Simulation summary

We ran HSE06 ΔSCF on a Ge atom (bonded to 1 Si at 2.40 Å and 2 Ge at 2.44 to 2.59 Å; 2.1 Å from the defect's centre; 2.1 Å into the Si0.5Ge0.5 from the interface) at a Si vacancy (charge 0; 0.7 Å into the Si0.5Ge0.5 from the interface) in a stack of coherently strained Si0.5Ge0.5 on (001) silicon (remark: atoms' shifts narrowly missed their lab check; one small model of the interface) and found that its Ge 2p CLS vs. the mean BE in the defect-free Si0.5Ge0.5 interior is -0.07 eV.